First-principles data

Pd2PtAg [Pmmm]
functional: rev-vdW-DF2
density: 13.76 g/cm³
energy above competing phases: 39 meV/atom
states at Fermi level: 1.60 per eV per atom